Calculations on aqueous C8H6O4 (singlet, protonated at carboxyl O ×2; ligand, in any protonation state: phthalate) with ωB97M-V/SMD//B3LYP-D4 with 12 explicit outer waters yield an average net IAO charge on all outer waters combined of 0.13 e.

Calculations on aqueous C7H6O2 (singlet, protonated at carboxyl O; ligand, in any protonation state: benzoate) with ωB97M-V/SMD//B3LYP-D4 with 12 explicit outer waters yield an average net IAO charge on all outer waters combined of 0.05 e.

With ωB97M-V/SMD//B3LYP-D4 with 12 explicit outer waters, we obtain for the water-solvated anion C6H7O7⁻ (singlet, protonated at alcohol O and carboxyl O ×2; ligand, in any protonation state: citrate) an average net IAO charge on all outer waters combined of -0.15 e.

Calculations on C2H2O2S²⁻ in water (singlet; ligand, in any protonation state: thioglycolate) with ωB97M-V/SMD//B3LYP-D4 with 12 explicit outer waters yield an average net IAO charge on all outer waters combined of -0.71 e.

With ωB97M-V/SMD//B3LYP-D4 with 12 explicit outer waters, we obtain for Rh(OH)4(H2O)2⁻ (aq) (oct., spin mult. 1) an average net IAO charge on all outer waters combined of -0.51 e.

Calculations on aqueous [AsO4]³⁻ (tetrahedral, singlet) with ωB97M-V/SMD//B3LYP-D4 with 12 explicit outer waters yield an average net IAO charge on all outer waters combined of -1.03 e.

With ωB97M-V/SMD//B3LYP-D4 with 12 explicit outer waters, we obtain for aqueous H2PO2⁻ (singlet; ligand, in any protonation state: hypophosphite) an average net IAO charge on all outer waters combined of -0.40 e.

Calculations on aqueous F⁻ (singlet) with ωB97M-V/SMD//B3LYP-D4 with 12 explicit outer waters yield an average net IAO charge on all outer waters combined of -0.35 e.

Calculations on the [Ir(OH)2(H2O)4]2+ cation in aqueous media (octahedral coordination, spin doublet) with ωB97M-V/SMD//B3LYP-D4 with 12 explicit outer waters yield an average net IAO charge on all outer waters combined of 0.66 e.

Calculations on Bi(OH)4⁻ (aq) (see-saw coordination, S = 0 state) with ωB97M-V/SMD//B3LYP-D4 with 12 explicit outer waters yield an average net IAO charge on all outer waters combined of -0.55 e.

With ωB97M-V/SMD//B3LYP-D4 with 12 explicit outer waters, we obtain for aqueous [MnO2(OH)2] (tetrahedral, doublet) an average net IAO charge on all outer waters combined of 0.20 e.

With ωB97M-V/SMD//B3LYP-D4 with 12 explicit outer waters, we obtain for MoO3(OH)⁻ (aq) (tetrahedral, spin multiplicity 1) an average net IAO charge on all outer waters combined of -0.21 e.

With ωB97M-V/SMD//B3LYP-D4 with 12 explicit outer waters, we obtain for the water-solvated anion C2HO4⁻ (singlet, protonated at carboxyl O; ligand, in any protonation state: oxalate) an average net IAO charge on all outer waters combined of -0.22 e.

With ωB97M-V/SMD//B3LYP-D4 with 12 explicit outer waters, we obtain for [Ag(OH)(H2O)] in water (linearly coordinated, singlet spin state) an average net IAO charge on all outer waters combined of -0.01 e.

Calculations on [AsO(OH)3] in water (tetrahedral, spin multiplicity 1) with ωB97M-V/SMD//B3LYP-D4 with 12 explicit outer waters yield an average net IAO charge on all outer waters combined of 0.14 e.

With ωB97M-V/SMD//B3LYP-D4 with 12 explicit outer waters, we obtain for TiO(OH)3⁻ (aq) (tetrahedral, spin multiplicity 1) an average net IAO charge on all outer waters combined of -0.29 e.